Calculated properties

Formula; Space group; Method; Result
orthorhombic SnICl; Pnma; r²SCAN+rVV10 shifted to the HSE06 gap; "index of refraction for a-polarized light (589 nm) 2.56; refractive index for 589 nm light polarised parallel to the b-axis 2.88; index of refraction along c at a wavelength of 589 nm 2.62"
trigonal Rb3Li2UCl9; P-3m1; r²SCAN+U shifted to the HSE06 gap; "index of refraction at 589 nm for light polarized perpendicular to the c-axis 1.68; index of refraction along c at a wavelength of 589 nm 1.69"
orthorhombic Rb2LiVSe4; Fddd; r²SCAN+rVV10 shifted to the HSE06 gap; "index of refraction for a-polarized light (589 nm) 2.91; refractive index for 589 nm light polarised parallel to the b-axis 2.55; index of refraction along c at a wavelength of 589 nm 2.49"
orthorhombic Ba3InP3; Cmce; r²SCAN+rVV10 shifted to the HSE06 gap; "index of refraction for a-polarized light (589 nm) 3.52; refractive index for 589 nm light polarised parallel to the b-axis 3.29; index of refraction along c at a wavelength of 589 nm 3.30"
orthorhombic CsRbAgBi; Ama2; r²SCAN+rVV10 shifted to the HSE06 gap; "index of refraction for a-polarized light (589 nm) 4.13; refractive index for 589 nm light polarised parallel to the b-axis 4.65; index of refraction along c at a wavelength of 589 nm 3.49"
AcAl(PO4)2; C2/m; r²SCAN shifted to the HSE06 gap; "index of refraction at 10° to the a-axis for a wavelength of 589 nm 1.67; refractive index for 589 nm light polarised parallel to the b-axis 1.68; principal refractive index at 589 nm (axis inclined 15° to c) 1.71"
Sr2ZnSbAs; Cmc21; r²SCAN+rVV10 shifted to the HSE06 gap; "index of refraction for a-polarized light (589 nm) 3.74; refractive index for 589 nm light polarised parallel to the b-axis 3.52; index of refraction along c at a wavelength of 589 nm 3.77"
Gd4Au2O9; Pbcn; r²SCAN shifted to the HSE06 gap; "index of refraction for a-polarized light (589 nm) 2.35; refractive index for 589 nm light polarised parallel to the b-axis 2.10; index of refraction along c at a wavelength of 589 nm 2.35"
monoclinic C14H8O2; P2_1/c; r²SCAN+rVV10 shifted to the HSE06 gap; "refractive index for 589 nm light polarised parallel to the b-axis 1.77; principal refractive index at 589 nm (axis inclined 18° to c) 2.21; index of refraction at 14° to the a-axis for a wavelength of 589 nm 2.58"
tetragonal Na2CuSnSe4; I-4; r²SCAN+rVV10 shifted to the HSE06 gap; "index of refraction at 589 nm for light polarized perpendicular to the c-axis 2.63; index of refraction along c at a wavelength of 589 nm 2.33"
K2Dy4Cu4S9; C2/m; r²SCAN shifted to the HSE06 gap; "index of refraction at 21° to the a-axis for a wavelength of 589 nm 2.61; refractive index for 589 nm light polarised parallel to the b-axis 2.64; principal refractive index at 589 nm (axis inclined 41° to c) 2.78"
monoclinic Ba2SiPo2S2; P2_1/m; r²SCAN+rVV10 shifted to the HSE06 gap; "refractive index for 589 nm light polarised parallel to the b-axis 2.67; refractive index at 589 nm normal to the bc plane 2.76; index of refraction along c at a wavelength of 589 nm 3.18"